Computed values

According to r2SCAN with semicore states, an O atom (bonded to 3 In and 1 Zn at 2.12 to 2.23 Å) in amorphous In-Ga-Zn oxide (In:Ga:Zn = 4:2:3) (defect-free, quenched sample 1) (remark: such values missed their lab check; a learned potential made the glass; the sign means little, as η is near 1) has a ¹⁷O quadrupolar coupling constant C_Q of -2.10 MHz.

At the HSE06 on r2SCAN geometries level, an O atom (bonded to 2 In and 2 Zn at 1.99 to 2.22 Å) in amorphous oxide with a metal composition of In:Ga:Zn = 2:1:2 (melt-quench model no. 3, without defects) (remark: such values missed their lab check; a learned potential made the glass) shows a ¹⁷O quadrupolar coupling constant C_Q of 3.75 MHz.

At the r2SCAN level, an O atom (bonded to 1 In, 1 Ga and 1 Zn at 1.84 to 2.09 Å) in amorphous InGaZnO4 of low density (5.53 g/cm³) (defect-free, quenched sample 7) (remark: such values missed their lab check; a learned potential made the glass) shows a ¹⁷O quadrupolar coupling constant C_Q of 3.87 MHz and an electric field gradient asymmetry parameter of 0.08.

According to LAK on r2SCAN geometries, an O atom (bonded to 2 In and 2 Zn at 1.96 to 2.22 Å) in amorphous oxide with a metal composition of In:Ga:Zn = 2:1:1 (melt-quench model no. 1, without defects) (remark: such values missed their lab check; a learned potential made the glass) has a ¹⁷O quadrupolar coupling constant C_Q of -2.88 MHz.

According to HSE06 on r2SCAN geometries, an O atom (bonded to 2 In and 1 Ga; to 2 In and 2 Ga without the defect; 2.46 Å from the defect) at an O vacancy (charge +2; the missing O was bonded to 1 In and 2 Ga; nearest metals Ga at 1.7 Å, Ga at 2.1 Å, In at 2.8 Å, Zn at 3.0 Å and Ga at 3.4 Å) in amorphous In-Ga-Zn oxide (In:Ga:Zn = 1:4:1) (remark: such values missed their lab check; a learned potential made the glass) has a ¹⁷O quadrupolar coupling constant C_Q of 4.35 MHz.

At the HSE06 on r2SCAN geometries level, an O atom (neighbours Ga at 1.84 Å (which has 4 O), Ga at 1.86 Å (4 O), Zn at 1.99 Å (4 O); 2.53 Å from the defect) at an O vacancy holding one H (charge -1; as H on metal; the missing O was bonded to 3 Ga and 1 Zn; nearest metals Ga at 2.0 Å, Ga at 2.2 Å, Ga at 2.4 Å, Zn at 2.4 Å and Ga at 3.0 Å) in amorphous oxide with a metal composition of In:Ga:Zn = 1:3:2 (remark: such values missed their lab check; a learned potential made the glass; it may ionize in a larger cell; metals trap two of the electrons, and in HSE06 such forms are almost never as stable as charge +1; includes a lasting rearrangement of the glass) shows a ¹⁷O quadrupolar coupling constant C_Q of 5.54 MHz and an electric field gradient asymmetry parameter of 0.40.

According to HSE06 on r2SCAN geometries, an O atom (bonded to 4 In; 3.13 Å from the defect) at interstitial H (charge -1; as a hydroxyl; nearest metals In at 2.6 Å, In at 2.6 Å, In at 2.8 Å, In at 2.9 Å and In at 3.0 Å) in amorphous In2O3 (remark: such values missed their lab check; a learned potential made the glass; it may ionize in a larger cell; metals trap two of the electrons, and in HSE06 such forms are almost never as stable as charge +1; includes a lasting rearrangement of the glass) has a ¹⁷O quadrupolar coupling constant C_Q of -2.47 MHz.

According to r2SCAN, an O atom (bonded to 2 Ga and 1 Zn at 1.84 to 1.96 Å) in amorphous In-Ga-Zn oxide (In:Ga:Zn = 1:1:4) (defect-free, quenched sample 1) (remark: such values missed their lab check; a learned potential made the glass) has a ¹⁷O quadrupolar coupling constant C_Q of 5.47 MHz and an electric field gradient asymmetry parameter of 0.38.

At the r2SCAN with semicore states level, an O atom (bonded to 4 In at 2.10 to 2.26 Å) in In-Zn-O in the amorphous phase (In:Zn at. ratio 1:1) (melt-quench model no. 4, without defects) (remark: such values missed their lab check; a learned potential made the glass) shows a ¹⁷O quadrupolar coupling constant C_Q of 2.55 MHz.

According to r2SCAN, an O atom (bonded to 2 In and 1 Zn; to 3 In and 1 Zn without the defect; 2.72 Å from the defect) at an O vacancy (charge +2; the missing O was bonded to 3 In; nearest metals In at 2.4 Å, In at 2.6 Å, In at 2.9 Å, In at 2.9 Å and Zn at 3.2 Å) in amorphous oxide with a metal composition of In:Ga:Zn = 10:1:1 (remark: such values missed their lab check; a learned potential made the glass) has a ¹⁷O quadrupolar coupling constant C_Q of 5.25 MHz and an electric field gradient asymmetry parameter of 0.28.

According to r2SCAN with semicore states, an O atom (bonded to 1 In and 2 Ga at 1.91 to 2.16 Å) in amorphous In-Ga oxide (In:Ga = 1:1) (defect-free, quenched sample 3) (remark: such values missed their lab check; a learned potential made the glass) has a ¹⁷O quadrupolar coupling constant C_Q of 3.51 MHz.

According to HSE06 on r2SCAN geometries, an O atom (bonded to 4 In; 3.08 Å from the defect) at an O vacancy (charge +2; the missing O was bonded to 3 In; nearest metals In at 2.2 Å, In at 2.4 Å, In at 2.6 Å, In at 3.2 Å and Zn at 3.3 Å) in In-Zn-O in the amorphous phase (In:Zn at. ratio 2:1) (remark: such values missed their lab check; a learned potential made the glass) has a ¹⁷O quadrupolar coupling constant C_Q of -2.89 MHz.